Calculated properties

Q: What does r²SCAN give for GaAlNAs (space group P3m1)?
A: The density of states within about 0.4 eV of the Fermi level is 0.055 states/eV per atom.

Task: estimate the GGA-PBEsol result for a neutral titanium-on-hafnium antisite in Hf2TiC3 (space group P-3m1) (simulation box of 24 atoms).
Answer: density of states within about 0.4 eV of the Fermi level 0.158 states/eV per atom

Task: estimate the GGA-PBEsol result for ThCr2Si2-type BaRu2As2.
Answer: density of states within about 0.4 eV of the Fermi level 0.400 states/eV per atom

Task: estimate the r²SCAN result for ScGeSbTe4 (space group R3m) (remark: doubtful).
Answer: density of states within about 0.4 eV of the Fermi level 0.101 states/eV per atom

Task: estimate the r²SCAN result for a neutral missing scandium atom (site 4 of 4) in Sc5Ta5Ge6 (space group Pm) (simulation box of 32 atoms).
Answer: density of states within about 0.4 eV of the Fermi level 0.543 states/eV per atom

Task: estimate the r²SCAN result for ThRu2Ge2 (space group I4/mmm).
Answer: density of states within about 0.4 eV of the Fermi level 0.442 states/eV per atom

Task: estimate the GGA-PBE result for Ir11Ni (space group P-6m2).
Answer: density of states within about 0.4 eV of the Fermi level 1.300 states/eV per atom

Task: estimate the PW91 result for Ti3Ni3Al2 (space group Pm).
Answer: density of states within about 0.4 eV of the Fermi level 0.973 states/eV per atom

Q: What does PBE+D3(BJ) give for a neutral Te vacancy (next to 3 Ti) in TiMoSe2Te2 (space group P3m1) (24-atom cell)?
A: The density of states within about 0.4 eV of the Fermi level is 0.339 states/eV per atom.

Q: What does RPBE give for ordered Ta0.25Nb0.75C (space group P-6m2)?
A: The density of states within about 0.4 eV of the Fermi level is 0.390 states/eV per atom.

Q: What does optB86b-vdW give for a neutral boron interstitial in ordered Zr0.5Ti0.5N (space group R-3m) (simulation box of 28 atoms)?
A: The density of states within about 0.4 eV of the Fermi level is 0.371 states/eV per atom.

Task: estimate the GGA-PBE result for a neutral nitrogen self-interstitial in WC-type NbN (-0.5% biaxial strain in the (0001) plane, 36-atom supercell).
Answer: density of states within about 0.4 eV of the Fermi level 0.158 states/eV per atom